compound  symmetry  system  theory  remark  result
C-type La2O3  -  Ag interstitial defect  DD-RSH-CAM  -  nearest-neighbour Ag–O distance, charge state +3 2.01 angstrom; nearest-neighbour Ag–O distance, charge state +2 2.23 angstrom; nearest-neighbour Ag–O distance, charge state +1 2.16 angstrom; nearest-neighbour Ag–O distance, charge state -1 2.76 angstrom
MoBr3 adsorbate on Mo5Si3(110), Si-terminated  -  -  detailed balance with unit sticking on rev-vdW-DF2  this method missed its lab check on binding energies  lg(k_des/s⁻¹) at T = 200 °C -36.5; lg(k_des/s⁻¹) at T = 300 °C -26.9; lg(k_des/s⁻¹) at T = 400 °C -20.1
monoclinic HfO2  P2_1/c  defect pair of Ba substituting for Hf and C substituting for O, charge +2, on the O site with 3 Hf at 2.04 to 2.14 Å, atom: Ba with 8 O at 2.36 to 3.18 Å, part of the defect  PBEsol ΔSCF on r2SCAN geometries  such values missed their lab check, which had only other elements  Ba 3d BE shift referenced to the barium-on-hafnium defect with charge -2 1.96 eV
amorphous InGaZnO_x (In/Ga/Zn molar ratio 5/1/6)  -  Zn atom (bonded to 4 O; 2.77 Å from the defect) at an O vacancy with one H 2.6 Å away (charge -1; as H on metal; the missing O was bonded to 2 In and 2 Zn; the metals nearest to the vacant site are In at 1.6 Å, In at 1.9 Å, Zn at 2.6 Å, Zn at 2.7 Å and Zn at 2.9 Å)  DFT-r2SCAN  not checked against measurements; a learned potential made the glass; it may ionize in a larger cell; metals trap two of the electrons, and in HSE06 such forms are almost never as stable as charge +1; without the cell's charged background, about 0.2 eV higher per unit of positive charge; with the core hole its sign may differ  Zn 1s binding energy shift in the initial-state approximation, relative to the Zn mean in the pristine film -0.15 eV; initial-state chemical shift of the Zn 1s XPS binding energy from the same atom's defect-free value -0.09 eV
MgAl2O4 spinel  Fd-3m  Y on Al's site  DFT-r2SCAN  -  number of unpaired electrons per defect of charge +1 1; number of unpaired electrons per defect of charge 0 0.0
aqueous cleavage of the Ga-O bond of Ga(OH)2(H2O)-OZn(OH)(H2O)2 (a cluster model of an oxide of In, Ga, Zn or Sn, such as IGZO or ITO) by oxalic acid  -  3 extra explicit H2O, [etchant] = 1 M, incoming ligand coordinates to the metal first  ωB97M-V/SMD//B3LYP-D4  this method missed its lab check; no saddle was found, so a constrained structure stands in for it; in ωB97M-V/SMD it lies below a neighboring minimum, so is no barrier from that side; includes the metal's uptake of water; the metal may hold too few waters; forms with a further bridge, which can be much lower, were left out  ΔG‡(TS2) with respect to the separated reactants for Ga–O bond formation at 25 °C -64.1 kJ mol⁻¹
silicon dangling bond backed by one germanium, one oxygen and one silicon atom near the interface of HfO2/SiO2 on Si0.5Ge0.5(001) strained to the silicon lattice  -  0.4 Å into the Si0.5Ge0.5 from interface 4, the lower (001) face of Si0.5Ge0.5 against SiO2, total charge 0, reaction: Si-H + HF → Si-F + H2  HISS  one path at one site in one model; an end point may not be fully relaxed; not checked against measurements  initial-state energy relative to the isolated neutral passivated site and gas-phase HF -0.45 eV; saddle-point energy measured from the neutral passivated site and a gas-phase HF molecule at infinite separation 1.39 eV; ΔE of the final state (reference: passivated site alone at q = 0 and free HF) -1.39 eV; total-energy change from separated reactants to separated products -1.23 eV
rutile O2Sn  P4_2/mnm  Re substituting for Sn, M_tot = 1 μ_B at q = +2, M_tot = 2 μ_B at q = +1  HISS  -  ΔQ (+2/+1) 1.50 amu^½ Å; maximum ionic displacement between the +2 and +1 charge states 0.09 angstrom
CdTe  F-43m  interstitial Cu at the Te core of the Frank partial of interstitial type, Burgers vector b = 1/3⟨111⟩, dislocation line ∥ ⟨110⟩, stacking fault plane (111), most stable core found, defect spacing along the line 18.5 Å  DFT-r2SCAN  this method missed its lab check in Si; the clean core has a lower form, which was corrected for; the core shifts or is rebuilt, so it depends on the defects' spacing; includes the potential of a charged line, which depends on the cell  dislocation binding energy for a Fermi level 0.27 eV above the valence band maximum, positive if attractive 1.04 eV; dislocation binding energy for a Fermi level 1.13 eV above the valence band maximum, positive if attractive 1.89 eV
hafnon (HfO4Si)  -  defect pair of F substituting for O and an O vacancy, spin-1/2 center with charge 0, near-Cs symmetry  r2SCAN on HSE06 geometries  this charge is never the stable one  total spin-up minus spin-down population of the F atoms 0.06 electrons; total spin-up minus spin-down population of the Hf atoms 0.27 electrons; total spin-up minus spin-down population of the O atoms 0.24 electrons; total spin-up minus spin-down population of the Si atoms 0.43 electrons
hydroxylated anatase TiO2(001) (4.7 terminal OH nm⁻²)  -  reaction O-H* + Si2Cl6 → O-Si(SiCl3)Cl2* + HCl (first ligand exchange; SiCl3 = trichlorosilyl), A = 1.28 nm² per surface cell  r2SCAN+rVV10  this method missed its lab check on barriers; other bonds change too; the saddle may be that of another motion  reaction barrier starting from an intermediate, E_act 0.53 eV; apparent activation energy (TS relative to the separated reactants) -0.14 eV; reverse barrier from an intermediate 0.56 eV
splitting of CH3NH2* into CH3* and NH2* on the Ni2Al3(10-11) surface with aluminum as the outermost layer  -  -  r2SCAN+rVV10//rev-vdW-DF2  the same calculation in rev-vdW-DF2 missed its lab check  reaction barrier measured from the adsorbed reactant 1.65 eV; transition-state energy referenced to the vapor-phase reactant 0.24 eV